Relaxed structures from a DFT study of one Ar atom in amorphous CaMgSi2O6

They can include metastable forms, forms that only their symmetry keeps from distorting, and reference structures, such as a clean host or a free molecule. Many lattices were held, and may come from another functional. Learned potentials proposed many of the starting structures, and made any amorphous part.

A cell of the film with one added Ar (1 Ar, 11 Ca, 11 Mg, 66 O and 22 Si atoms), relaxed in r2SCAN+rVV10:
111
Lattice="11.6196 -0.3585 -0.2594 -0.3562 11.3331 -0.1725 -0.2551 -0.1723 10.9692" pbc="T T T"
O 8.673 7.351 -0.209
Mg 4.065 7.813 -0.069
O 10.865 8.988 -0.131
Si 3.251 5.133 -0.041
O 11.102 6.447 0.091
Si 7.537 10.513 0.092
Ca 4.265 0.144 0.243
Ar 5.599 2.754 0.279
O 2.315 6.373 0.327
Si 10.143 7.708 0.521
O 2.763 9.286 0.537
O 6.105 11.071 0.526
Ca 10.811 -0.307 0.76
Si 1.701 2.593 0.776
O 4.436 5.178 1.072
O 2.549 1.368 1.329
O 8.388 9.939 1.322
O 8.871 4.77 1.384
Mg 0.85 6.305 1.636
O 8.011 2.263 1.767
O 1.057 3.682 1.819
O 9.849 7.628 2.115
O 4.174 7.988 2.112
Si 2.707 8.831 2.111
Mg 6.899 0.739 2.374
Si 8.069 3.787 2.38
O 6.484 4.246 2.489
Si 4.966 4.667 2.506
O 1.509 7.861 2.579
O 5.013 0.961 2.688
Mg 8.221 8.593 2.652
O 6.691 7.545 2.833
Mg 2.206 0.403 2.995
O 0.269 0.456 2.978
O 4.024 3.461 3.009
Mg 9.605 5.819 2.984
O 2.772 10.07 3.137
O -0.122 5.507 3.183
O 10.909 2.445 3.335
Si 0.341 3.963 3.264
Si 5.201 7.412 3.269
O 4.78 5.854 3.616
Si 4.497 2.071 3.732
O 8.681 4.176 3.829
O 6.703 10.908 3.758
Si 11.121 0.904 3.905
O 9.603 0.349 4.028
O 3.182 1.367 4.4
O 1.502 3.897 4.41
O 8.578 9.252 4.514
Ca 4.478 10.666 4.541
O 4.741 8.2 4.638
Si 8.072 10.85 4.6
Ca 0.589 7.775 4.662
O 9.853 6.855 4.776
O 5.603 2.399 4.862
Si 9.607 8.309 5.45
O 0.354 1.249 5.528
O 11.008 9.059 5.577
Mg 2.109 2.053 5.831
Ca 5.625 4.563 5.794
Si 1.492 4.778 5.794
O 1.874 6.321 5.79
Ca 9.084 4.714 5.942
O 7.263 6.143 6.019
O 8.149 0.109 6.228
Mg 6.683 1.475 6.255
Si 4.673 7.884 6.256
O -0.028 4.598 6.428
O 3.372 8.819 6.622
O 2.543 3.895 6.662
O 5.166 0.308 6.838
O 7.504 3.263 6.795
O 4.523 6.398 6.84
O 6.109 8.489 6.787
O 8.751 8.236 6.872
Si 7.336 7.401 6.975
Ca 0.122 11.113 7.174
O 2.609 0.868 7.349
Mg 2.806 6.13 7.828
O 5.307 3.716 7.94
Si 4.059 0.401 8.013
Si -0.13 4.835 8.09
O 9.996 4.962 8.064
Si 2.738 9.061 8.143
O 1.174 9.352 8.189
Si 6.831 3.172 8.292
Ca 8.434 -0.226 8.374
O 10.602 0.558 8.467
O 7.191 6.876 8.527
Ca 3.135 3.055 8.626
O 1.007 5.859 8.563
O 0.225 3.33 8.722
O 3.621 10.298 8.697
O 7.133 1.652 8.781
O 3.053 7.753 9.033
Mg 5.621 5.411 9.151
O 4.206 1.319 9.318
Si 10.912 1.9 9.306
O 7.187 4.165 9.539
O 3.684 5.163 9.485
O 7.13 9.263 9.79
Ca 0.73 7.818 9.919
O 9.702 2.672 10.005
Si 7.075 7.641 9.98
Ca 9.196 4.89 10.181
O 5.664 7.074 10.483
O 8.605 0.152 10.617
Mg 7.992 2.03 10.655
O 0.277 1.744 10.829
O 2.346 3.454 10.828

A cell of the film with one added Ar (1 Ar, 11 Ca, 11 Mg, 66 O and 22 Si atoms), relaxed in r2SCAN+rVV10:
111
Lattice="11.6196 -0.3585 -0.2594 -0.3562 11.3331 -0.1725 -0.2551 -0.1723 10.9692" pbc="T T T"
Si 3.226 5.134 -0.071
O 8.677 7.318 -0.143
Mg 4.082 7.842 -0.115
O 10.845 8.971 -0.143
O 0.351 2.107 0.02
O 11.133 6.419 0.092
Si 7.542 10.513 0.101
O 2.356 6.411 0.321
Ca 4.312 0.281 0.393
Si 10.176 7.678 0.529
O 6.122 11.095 0.533
O 2.821 9.267 0.555
Ca 10.783 -0.308 0.8
Si 1.621 2.721 0.833
O 4.418 5.019 1.018
O 8.401 9.981 1.348
O 2.47 1.525 1.438
O 8.923 4.758 1.389
O 8.048 2.229 1.693
Mg 0.882 6.282 1.662
O 1.078 3.905 1.846
O 9.916 7.629 2.131
O 4.252 7.974 2.104
Si 2.779 8.811 2.124
Si 8.072 3.751 2.318
O 6.461 4.094 2.273
Mg 6.912 0.767 2.378
Si 4.985 4.605 2.461
O 5.019 1.072 2.588
O 1.588 7.836 2.613
Mg 8.298 8.611 2.65
O 6.804 7.511 2.746
O 0.276 0.401 3.015
Mg 2.218 0.408 3.034
Mg 9.558 5.826 2.998
O 2.847 10.083 3.12
O 4.034 3.502 3.153
Si 5.32 7.393 3.214
O 10.959 2.433 3.296
Si 0.338 4.021 3.312
O -0.149 5.559 3.29
O 4.921 5.832 3.539
Si 4.538 2.07 3.756
O 8.585 4.157 3.809
O 6.694 10.954 3.779
Si 11.148 0.899 3.915
O 9.621 0.368 4.062
O 3.25 1.324 4.446
O 1.504 3.897 4.444
O 8.546 9.259 4.525
O 4.911 8.18 4.603
Si 8.071 10.866 4.607
Ca 0.555 7.756 4.653
Ca 4.478 10.634 4.652
O 9.817 6.863 4.786
O 5.676 2.337 4.87
O 0.403 1.267 5.529
Si 9.588 8.32 5.456
O 10.977 9.093 5.54
Ca 5.67 4.538 5.794
Si 1.491 4.787 5.821
O 1.861 6.331 5.804
Mg 2.164 2.071 5.859
Ca 9.102 4.685 5.934
O 7.308 6.116 6.057
O 8.171 0.096 6.249
Si 4.77 7.854 6.212
Mg 6.715 1.452 6.329
O -0.033 4.592 6.444
O 3.525 8.869 6.548
O 2.55 3.918 6.695
O 4.532 6.37 6.745
O 7.527 3.278 6.848
O 6.167 8.44 6.846
O 5.169 0.333 6.908
O 8.781 8.233 6.906
Si 7.391 7.356 7.033
Ca 0.158 11.102 7.143
O 2.653 0.964 7.458
Mg 2.848 6.104 7.791
O 1.222 9.196 7.924
O 5.314 3.716 7.953
Si 2.8 9.04 8.037
Si 4.101 0.445 8.117
Si -0.129 4.843 8.105
O 10.011 5.023 8.069
Si 6.81 3.122 8.319
Ca 8.489 -0.28 8.377
O 10.66 0.541 8.514
O 1.043 5.833 8.565
O 7.254 6.813 8.583
O 7.095 1.57 8.705
Ca 3.148 3.045 8.655
O 0.188 3.338 8.743
O 3.561 10.313 8.701
O 3.116 7.754 8.964
Si 10.855 1.926 9.322
Mg 5.627 5.312 9.29
O 4.302 1.354 9.448
O 3.678 5.158 9.465
O 7.122 4 9.675
Ca 0.75 7.761 9.843
O 7.125 9.219 9.839
O 9.565 2.677 9.864
Si 7.089 7.598 10.027
Ar 0.993 10.964 10.053
Ca 9.161 4.878 10.17
O 5.676 7.014 10.508
O 8.604 0.135 10.59
Mg 7.9 2.008 10.602
O 2.25 3.489 10.782

A cell of the film with one added Ar (1 Ar, 11 Ca, 11 Mg, 66 O and 22 Si atoms), relaxed in r2SCAN+rVV10:
111
Lattice="11.6196 -0.3585 -0.2594 -0.3562 11.3331 -0.1725 -0.2551 -0.1723 10.9692" pbc="T T T"
O 8.46 7.427 -0.191
O 10.617 9.053 -0.179
Si 7.579 10.742 -0.052
Si 3.175 4.963 -0.047
Mg 3.782 7.641 0.037
O 10.943 6.543 0.101
O 6.848 0.593 0.326
Ca 4.759 1.469 0.427
O 2.159 6.073 0.432
Si 9.938 7.768 0.505
Ar 4.7 9.965 0.643
O 2.153 8.772 0.737
Ca 10.893 -0.272 0.786
Si 1.698 2.424 0.758
O 4.471 5.021 0.94
O 2.597 1.213 1.272
O 8.78 4.934 1.35
O 8.056 10.262 1.403
Mg 0.683 6.398 1.668
O 8.368 2.284 1.752
O 1.032 3.448 1.808
O 6.451 3.855 2.103
O 9.636 7.762 2.098
O 3.897 7.67 2.187
Mg 7.261 0.744 2.349
Si 8.112 3.809 2.277
Si 2.457 8.568 2.306
Si 5.028 4.496 2.354
O 5.306 1.008 2.629
Mg 8.039 8.767 2.628
O 11.299 5.007 2.722
O 6.471 7.781 2.787
Mg 2.301 0.241 2.924
O 4.042 3.319 2.87
O 0.379 0.456 2.966
Mg 9.547 5.923 2.973
O 1.33 7.667 3.012
Si 0.303 3.917 3.193
O 2.781 9.89 3.183
Si 5.076 7.282 3.264
O 10.926 2.408 3.437
O 5.02 5.648 3.512
Si 4.634 2.017 3.689
O 8.496 4.302 3.776
O 6.768 10.921 3.771
Si 11.222 0.865 3.909
O 9.719 0.25 3.998
O 3.352 1.202 4.303
O 1.503 4.045 4.287
O 8.556 9.242 4.526
Ca 4.579 10.549 4.533
Si 8.14 10.861 4.602
O 4.553 7.926 4.683
O 9.912 6.89 4.843
O 5.638 2.469 4.853
Ca 0.736 7.879 5.138
O 0.497 1.192 5.502
Si 9.581 8.339 5.492
O 10.938 9.143 5.725
Mg 2.287 1.903 5.753
Ca 5.624 4.583 5.805
Si 1.523 4.702 5.776
Ca 9.049 4.747 5.899
O 1.988 6.223 5.935
O 7.231 6.206 6.025
O 8.235 0.222 6.176
Mg 6.733 1.535 6.249
Si 4.585 7.808 6.318
O 0.004 4.589 6.441
O 2.556 3.709 6.521
O 6.016 8.534 6.693
O 3.263 8.723 6.676
O 5.246 0.306 6.775
O 7.468 3.357 6.788
O 8.673 8.306 6.894
Si 7.259 7.47 6.974
O 4.534 6.383 7.062
Ca 0.53 -0.118 7.388
O 2.72 0.878 7.377
O 5.258 3.716 7.898
Mg 2.699 6.235 7.92
Si 4.194 0.424 8.007
O 9.922 4.945 8.02
Si -0.171 4.907 8.087
Si 2.73 9.13 8.223
O 1.171 9.463 8.226
Ca 8.563 -0.2 8.252
O 10.632 0.745 8.292
Si 6.79 3.208 8.289
Ca 3.1 3.025 8.524
O 0.862 6.042 8.539
O 7.049 7.007 8.532
O 3.714 10.327 8.64
O 7.217 1.688 8.7
O 0.275 3.472 8.827
Mg 5.466 5.465 9.052
O 2.947 7.825 9.144
O 4.427 1.447 9.232
Si 10.92 1.976 9.286
O 7.057 4.205 9.549
O 3.506 5.12 9.453
Ca 0.545 7.949 9.929
O 6.892 9.359 9.88
O 9.709 2.704 10.028
Si 6.856 7.716 10.009
Ca 9.09 4.912 10.154
O 8.914 0.037 10.425
O 5.46 7.081 10.463
Mg 8.021 1.894 10.626
O 0.281 1.652 10.751
O 2.466 3.207 10.837

A cell of the film with one added Ar (1 Ar, 11 Ca, 11 Mg, 66 O and 22 Si atoms), relaxed in r2SCAN+rVV10:
111
Lattice="11.3417 0.0583 -0.0008 0.0587 11.3937 -0.252 0.0014 -0.2526 11.0166" pbc="T T T"
Ca 4.492 11.015 -0.23
Si 7.032 3.894 0.26
O 0.455 4.889 0.406
O 3.277 9.119 0.42
O 3.743 2.125 0.495
Ca 9.755 6.085 0.677
Ca 11.13 1.52 0.891
O 7.467 6.804 0.934
Si 4.074 7.766 0.873
Ca 8.166 0.073 1.045
O 10.758 8.343 0.989
O 5.654 3.823 1.088
O 8.267 4.304 1.304
Si 4.417 2.995 1.739
O 5.409 8.301 1.824
Ca 1.402 8.922 1.838
O 3.115 7.036 1.933
O 9.144 1.928 1.953
Mg 1.485 4.36 2.02
O 11.252 11.108 1.997
Si 6.923 7.595 2.188
O 3.399 4.033 2.407
Ar 2.615 0.143 2.497
Si 8.59 3.279 2.548
O 4.929 1.723 2.648
O 0.547 2.747 2.55
O 7.965 8.748 2.58
Mg 9.898 8.498 2.756
O 10.03 6.482 2.92
O 7.014 0.061 2.966
O 7.188 3.269 3.372
O 1.25 5.56 3.539
O 6.477 6.695 3.518
Si 5.69 0.663 3.631
O 9.707 3.874 3.641
Mg 3.228 5.916 3.595
Si 10.928 11.29 3.564
O 0.409 8.097 3.742
Mg 4.82 8.873 3.726
Si 11.019 2.86 3.883
Si 11.321 6.571 3.896
O 9.815 10.163 3.924
Mg 7.874 10.114 3.992
O 4.932 10.798 4.004
O 10.312 1.409 4.332
O 0.829 11.127 4.601
O 3.567 7.672 4.666
Si 6.835 2.948 4.908
O 6.566 8.784 4.935
O 6.092 1.51 4.992
Si 6.741 7.139 5.107
O 0.456 3.193 5.221
O 3.395 5.046 5.416
Mg 9.304 4.916 5.464
O 10.923 6.194 5.454
O 5.825 4.01 5.583
O 7.986 6.346 5.71
Ca 0.184 9.259 5.691
O 8.164 3.076 5.792
O 7.788 11.012 5.836
Mg 5.789 10.552 5.895
Mg 0.39 1.351 6.086
O 5.516 6.765 6.135
Ca 1.319 4.961 6.239
Si 4.064 7.513 6.218
Si 4.372 4.167 6.322
O 3.681 2.678 6.421
O 9.425 8.789 6.479
O 4.443 9.119 6.605
Mg 8.88 1.457 6.673
Si 8.839 10.227 6.852
O 10.135 11.232 6.866
O 4.04 0.106 6.99
O 1.84 9.712 7.179
O 1.716 1.194 7.446
Si 3.267 1.502 7.432
O 3.151 6.997 7.442
Si 3.379 10.124 7.383
O 10.538 2.353 7.458
O 9.375 4.753 7.538
Ca 9.065 7.022 7.716
Ca 7.053 4.006 7.798
O 4.735 4.606 7.835
O 7.962 10.163 8.224
O 7.883 1.903 8.294
Si 10.313 3.684 8.323
O 0.418 4.355 8.666
Ca 0.221 0.035 8.882
O 3.764 1.781 8.964
Mg 3.739 5.787 9.019
O 3.621 10.108 8.956
O 7.273 7.801 9.092
Ca 2.106 8.384 9.242
Si 7.601 9.312 9.567
Si 8.64 1.897 9.71
O 1.935 6.22 9.734
O 10.182 7.126 9.678
O 9.596 3.284 9.755
O 0.224 9.434 9.87
O 6.965 4.616 10.002
Si 1.247 4.818 10.039
O 2.586 3.819 10.086
O 9.588 0.702 10.214
Si 2.795 2.2 10.207
Mg 6.548 6.501 10.296
O 1.44 1.374 10.363
Si 10.414 8.52 10.467
O 8.966 9.332 10.524
O 6.569 10.146 10.479
O 4.638 6.71 10.584
O 7.417 2.105 10.822

A cell of the film with one added Ar (1 Ar, 11 Ca, 11 Mg, 66 O and 22 Si atoms), relaxed in r2SCAN+rVV10:
111
Lattice="11.3417 0.0583 -0.0008 0.0587 11.3937 -0.252 0.0014 -0.2526 11.0166" pbc="T T T"
Ca 4.495 11.092 -0.218
Si 7.028 3.879 0.255
O 0.477 4.98 0.369
O 3.61 2.142 0.532
O 3.306 9.197 0.502
Ca 9.758 6.089 0.665
O 7.464 6.774 0.93
Si 4.088 7.802 0.875
Ca 8.121 0.103 1.02
Ca 11.193 1.522 0.956
O 5.624 3.794 1.037
O 10.799 8.451 0.974
O 8.256 4.28 1.308
Si 4.393 2.985 1.719
O 5.434 8.286 1.824
O 3.134 7.014 1.899
Ca 1.452 9.021 1.911
O 9.163 1.899 1.985
Mg 1.523 4.505 1.984
O 0.424 11.148 2.124
Si 6.935 7.563 2.192
O 3.432 4.054 2.426
O 4.943 1.635 2.501
O 0.518 2.945 2.507
Si 8.575 3.253 2.552
O 7.989 8.695 2.599
Mg 9.925 8.518 2.724
O 10.1 6.502 2.889
O 6.997 0.017 2.952
O 7.159 3.224 3.355
O 6.474 6.664 3.518
Si 5.657 0.627 3.57
O 9.653 3.896 3.648
O 1.302 5.639 3.57
Mg 3.292 5.909 3.592
Si 11.092 11.317 3.589
Mg 4.839 8.864 3.696
O 9.83 10.3 3.658
O 0.4 8.17 3.771
Si 11.039 2.981 3.868
Si 11.355 6.634 3.903
O 4.869 10.781 3.938
Mg 7.916 10.119 3.961
Ar 2.63 1.536 4.133
O 10.507 1.465 4.285
O 3.582 7.671 4.63
O 0.764 11.056 4.826
O 6.006 1.5 4.933
Si 6.821 2.906 4.898
O 6.566 8.786 4.902
Si 6.75 7.141 5.096
O 0.375 3.369 5.25
O 3.431 5.029 5.416
Mg 9.345 4.929 5.457
O 10.933 6.287 5.464
O 5.869 4.01 5.597
O 7.99 6.336 5.702
O 8.158 2.989 5.775
Ca 0.18 9.196 5.807
Mg 5.763 10.577 5.836
O 7.765 11.023 5.802
Mg 0.427 1.457 6.07
O 5.519 6.784 6.124
Si 4.067 7.534 6.183
Ca 1.359 5.096 6.26
Si 4.428 4.208 6.352
O 9.341 8.785 6.41
O 3.791 2.713 6.538
O 4.434 9.138 6.563
Mg 8.879 1.427 6.71
Si 8.769 10.212 6.846
O 10.061 11.197 6.931
O 4.049 0.12 7.014
O 1.856 9.747 7.246
O 1.739 1.283 7.441
O 3.12 7.016 7.381
Si 3.406 10.128 7.405
Si 3.299 1.522 7.479
O 10.542 2.331 7.471
O 9.376 4.743 7.512
Ca 9.042 7.028 7.712
Ca 7.085 3.991 7.792
O 4.804 4.697 7.846
O 7.867 10.131 8.198
O 7.894 1.893 8.322
Si 10.321 3.684 8.307
O 0.414 4.382 8.632
Ca 0.191 0.092 8.849
O 3.763 1.738 9.034
Mg 3.754 5.863 8.98
O 3.703 10.069 8.969
O 7.264 7.782 9.108
Ca 2.11 8.442 9.284
Si 7.564 9.302 9.57
Si 8.667 1.904 9.729
O 9.606 3.302 9.746
O 1.94 6.257 9.658
O 10.168 7.146 9.687
O 0.19 9.467 9.794
O 2.578 3.848 10.043
O 6.976 4.601 9.998
Si 1.251 4.864 9.992
Si 2.737 2.228 10.204
O 9.616 0.721 10.252
O 1.364 1.434 10.323
Mg 6.533 6.479 10.297
Si 10.408 8.558 10.446
O 8.948 9.356 10.502
O 6.546 10.142 10.493
O 4.626 6.785 10.551
O 7.433 2.09 10.837

A cell of the film with one added Ar (1 Ar, 11 Ca, 11 Mg, 66 O and 22 Si atoms), relaxed in r2SCAN+rVV10:
111
Lattice="11.3417 0.0583 -0.0008 0.0587 11.3937 -0.252 0.0014 -0.2526 11.0166" pbc="T T T"
Ca 4.573 10.96 -0.09
O 3.691 1.773 0.255
Si 6.925 3.71 0.292
O 0.375 4.962 0.418
O 3.195 9.117 0.356
Ca 9.66 5.993 0.717
Ca 11.081 1.354 0.813
Ca 8.178 11.327 0.828
Si 4.125 7.922 0.938
O 10.709 8.254 1.004
O 5.548 3.386 1.059
O 7.43 6.887 1.067
O 8.114 4.191 1.367
Si 4.265 2.534 1.596
O 5.501 8.679 1.576
Ca 1.338 8.964 1.761
O 9.06 1.807 1.929
Mg 1.448 4.201 1.931
O 0.228 10.981 2.009
Si 6.937 7.966 2.115
O 3.154 3.423 2.232
O 0.3 2.728 2.323
O 3.364 7.526 2.339
O 4.747 1.177 2.433
O 8.083 9.025 2.436
Si 8.486 3.127 2.581
Mg 9.922 8.383 2.788
O 9.956 6.386 2.951
O 7.066 0.094 3.066
Ar 5.033 5.223 3.054
O 7.065 3.107 3.386
O 1.242 5.462 3.381
Si 11.108 11.177 3.547
Si 5.623 0.465 3.626
O 6.322 7.446 3.578
Mg 4.563 8.706 3.606
O 9.599 3.689 3.708
O 0.473 7.886 3.75
Si 10.974 2.708 3.751
Si 11.285 6.375 3.876
O 10 10.044 3.876
Mg 2.879 6.344 3.972
Mg 8.069 10.236 4.035
O 5.027 10.538 4.051
O 10.331 1.238 4.233
O 0.96 11.04 4.626
O 5.821 1.462 4.946
O 0.644 2.9 4.942
Si 6.614 2.887 4.916
O 3.429 7.931 5.042
Si 6.876 7.394 5.171
O 10.944 5.876 5.41
O 7.127 8.969 5.367
O 5.608 3.986 5.547
Mg 9.188 4.799 5.512
O 8.04 6.377 5.529
O 3.206 5.271 5.622
Ca 0.53 9.105 5.643
O 7.921 3.077 5.828
O 8.012 11.206 5.82
Mg 5.989 10.555 5.94
Mg 0.283 1.229 6.045
O 5.598 6.942 6.093
Ca 1.179 4.43 6.311
O 3.369 2.858 6.368
Si 4.219 4.276 6.358
Si 4.215 7.721 6.464
Mg 8.87 1.563 6.622
O 9.813 8.939 6.576
O 4.673 9.3 6.839
Si 9.038 10.331 6.826
O 3.976 0.242 6.923
O 10.472 2.763 7.096
O 10.183 0.072 7.162
O 1.984 9.715 7.238
Si 3.117 1.59 7.335
O 1.581 1.221 7.42
Si 3.48 10.279 7.472
O 9.125 4.861 7.673
Ca 9.03 7.135 7.662
O 3.507 7.194 7.788
Ca 6.926 3.928 7.893
O 4.687 4.617 7.866
O 8.052 10.066 8.114
O 7.898 1.856 8.268
Si 10.191 3.798 8.3
O 0.321 4.412 8.682
O 3.64 1.963 8.817
Ca 0.335 -0.159 8.877
O 7.217 7.775 9.121
O 3.587 10.383 9.054
Mg 3.762 5.767 9.153
Ca 2.211 8.405 9.271
Si 7.63 9.299 9.497
Si 8.651 1.792 9.681
O 9.613 3.173 9.705
O 10.104 7.035 9.678
O 1.933 6.202 9.753
O 0.255 9.302 9.926
Si 2.686 2.13 10.116
O 6.816 4.547 10.13
Si 1.179 4.831 10.06
O 9.578 0.581 10.167
O 2.471 3.764 10.198
O 1.304 1.356 10.253
Mg 6.544 6.475 10.4
O 6.624 10.194 10.368
Si 10.395 8.411 10.468
O 8.979 9.279 10.476
O 7.427 1.996 10.773
O 4.607 6.63 10.809

A cell of the film (11 Ca, 11 Mg, 66 O and 22 Si atoms), relaxed in r2SCAN+rVV10:
110
Lattice="11.3417 0.0583 -0.0008 0.0587 11.3937 -0.252 0.0014 -0.2526 11.0166" pbc="T T T"
Ca 4.493 11.06 -0.201
Si 7.006 3.836 0.293
O 0.443 4.944 0.38
O 3.641 2.119 0.513
O 3.295 9.182 0.49
Ca 9.734 6.073 0.681
Ca 11.187 1.505 0.926
O 7.462 6.776 0.945
Si 4.083 7.799 0.886
Ca 8.099 0.079 1.025
O 10.793 8.416 0.985
O 5.632 3.711 1.121
O 8.249 4.248 1.329
Si 4.338 2.963 1.759
O 5.431 8.305 1.822
O 3.133 7.051 1.942
Ca 1.442 8.997 1.913
O 9.164 1.864 1.982
Mg 1.487 4.463 1.989
O 0.37 11.121 2.068
Si 6.93 7.584 2.195
O 3.383 4.07 2.405
O 0.551 2.862 2.509
Si 8.59 3.217 2.568
O 7.981 8.729 2.587
O 4.744 1.649 2.665
Mg 9.914 8.509 2.738
O 6.882 0.024 2.923
O 10.051 6.49 2.906
O 7.177 3.168 3.374
O 6.467 6.688 3.52
Si 5.564 0.616 3.623
O 1.262 5.613 3.553
Mg 3.247 5.915 3.602
Si 11.1 11.32 3.554
O 9.688 3.858 3.656
Mg 4.811 8.848 3.714
O 9.847 10.29 3.692
O 0.379 8.132 3.781
Si 11.073 2.928 3.87
Si 11.317 6.599 3.911
Mg 7.903 10.153 3.942
O 4.808 10.761 4.004
O 10.472 1.437 4.29
O 3.564 7.67 4.675
O 0.859 11.098 4.727
Si 6.815 2.872 4.915
O 6.561 8.792 4.913
O 6.022 1.454 4.979
Si 6.744 7.147 5.103
O 0.482 3.274 5.223
O 3.417 5.032 5.409
Mg 9.296 4.904 5.461
O 10.908 6.206 5.462
O 5.84 3.972 5.588
O 7.986 6.343 5.699
O 8.147 2.994 5.795
Ca 0.21 9.25 5.757
O 7.79 11.008 5.803
Mg 5.776 10.547 5.865
Mg 0.438 1.415 6.068
O 5.523 6.769 6.135
Si 4.071 7.516 6.221
Si 4.387 4.158 6.322
Ca 1.347 5.04 6.256
O 3.703 2.669 6.435
O 9.395 8.771 6.389
O 4.459 9.112 6.629
Mg 8.888 1.421 6.705
Si 8.815 10.193 6.824
O 10.108 11.192 6.888
O 4.059 0.102 7.021
O 1.866 9.708 7.223
Si 3.28 1.5 7.447
O 10.541 2.341 7.45
O 3.139 6.987 7.426
Si 3.405 10.12 7.416
O 1.728 1.208 7.45
O 9.347 4.733 7.529
Ca 9.061 7.021 7.7
Ca 7.048 3.964 7.817
O 4.747 4.614 7.833
O 7.934 10.092 8.189
O 7.888 1.867 8.319
Si 10.303 3.676 8.311
O 0.398 4.37 8.644
Ca 0.205 0.051 8.862
O 3.76 1.788 8.986
Mg 3.736 5.801 9.007
O 3.649 10.105 8.99
O 7.264 7.759 9.109
Ca 2.109 8.411 9.275
Si 7.58 9.28 9.56
Si 8.655 1.878 9.729
O 9.589 3.279 9.747
O 1.923 6.239 9.693
O 10.154 7.119 9.697
O 0.186 9.432 9.798
O 6.917 4.565 10.041
Si 1.229 4.846 10.01
O 2.568 3.843 10.068
O 9.608 0.693 10.24
Si 2.752 2.22 10.193
O 1.382 1.419 10.313
Mg 6.528 6.465 10.313
Si 10.403 8.528 10.458
O 8.944 9.329 10.522
O 6.547 10.134 10.452
O 4.616 6.753 10.576
O 7.425 2.058 10.843

A cell of the film (11 Ca, 11 Mg, 66 O and 22 Si atoms), relaxed in r2SCAN+rVV10:
110
Lattice="11.9665 0.1064 -0.1152 0.1009 10.9132 -0.0262 -0.1137 -0.0254 11.558" pbc="T T T"
Ca 3.445 1.01 0.136
Ca 7.074 3.692 0.093
O 10.805 7.519 0.079
O 8.924 1.5 0.337
O 2.113 6.458 0.738
Si 10.323 8.925 0.703
O 5.45 2.082 1.092
O 8.79 5.048 1.092
Si 5.104 8.85 1.188
Si 1.131 9.752 1.192
O 3.14 3.244 1.254
O 11.532 9.652 1.509
O 4.407 10.284 1.471
O 1.596 0.302 1.582
O 5.582 4.662 1.67
O 4.285 7.585 1.72
Si 4.681 3.34 1.801
O 9.142 8.685 1.796
Mg 5.965 0.441 1.919
O 6.543 9.114 1.937
Si 9.039 1.454 1.992
Si 2.709 7.197 2.04
O 1.977 8.702 2.154
O 7.949 0.207 2.353
O 8.299 2.865 2.404
Ca 1.294 2.307 2.523
Si 8.972 4.408 2.547
Si 7.988 9.455 2.593
O 10.427 1.224 2.683
O 10.556 4.251 2.947
O 2.508 6.444 3.408
O 4.764 3.207 3.47
Mg 6.113 4.904 3.641
Ca 3.08 10.171 3.646
O 5.402 0.646 3.811
O 8.201 5.085 3.807
O 2.907 1.551 4.194
O 7.872 9.2 4.15
Si 4.481 1.86 4.354
O 5.885 6.638 4.373
O 0.369 2.763 4.451
Si 11.049 3.813 4.45
O 4.684 8.964 4.634
Ca 10.7 0.853 4.924
Mg 6.266 10.107 4.865
Mg 2.039 7.196 5.065
O 11.465 5.19 5.238
Ca 7.985 7.087 5.173
O 9.903 3.036 5.293
Si 5.005 7.544 5.334
O 1.988 9.073 5.317
O 6.379 4.153 5.479
O 0.852 0.531 5.769
Mg 1.792 2.195 5.845
Mg 8.306 3.972 5.801
O 4.792 2.129 5.922
O 11.455 9.544 5.856
O 3.749 6.774 6.048
O 1.899 4.194 6.302
Si 1.034 9.939 6.28
Si 0.606 5.132 6.543
O 9.355 8.107 6.457
Si 5.938 3.09 6.591
O 6.095 7.975 6.564
O 9.387 10.883 6.552
O 1.057 6.661 6.714
O 6.343 10.567 6.733
Si 10.124 9.467 6.84
Mg 3.538 5.014 6.889
O 7.319 2.432 7.099
O 8.661 5.188 7.337
Si 5.752 9.281 7.524
Mg 7.761 0.575 7.585
O 5.019 3.882 7.71
O 2.367 1.841 7.751
O 11.736 4.786 7.789
O 4.179 9.326 7.84
O 1.493 9.821 7.858
Ca 10.402 6.958 8.033
Ca 2.597 7.718 8.098
O 10.666 9.201 8.344
Mg 3.098 0.04 8.537
O 11.735 1.895 8.646
O 6.412 5.873 8.714
Ca 9.735 2.927 8.762
Si 7.989 5.44 8.824
O 3.724 5.75 8.776
O 6.589 9.317 8.94
Si 1.346 2.058 8.989
Si 5.128 4.945 9.011
O 8.656 0.866 9.348
Ca 11.946 10.581 9.442
Si 0.287 4.751 9.483
O 8.854 6.579 9.57
O 1.486 3.615 9.668
O 8.087 4.098 9.741
O 0.923 6.226 9.681
O 4.586 0.084 9.986
O 1.863 0.929 10.042
O 10.963 4.578 10.259
Si 5.857 9.941 10.256
O 5.078 4.193 10.411
Si 8.501 0.262 10.814
Ca 3.013 4.883 11.042
O 9.684 9.981 11.127
O 7.067 10.675 11.134
Mg 9.662 5.801 11.17
O 5.318 8.681 11.159
O 1.092 9.211 11.209
Mg 0.622 7.291 11.256
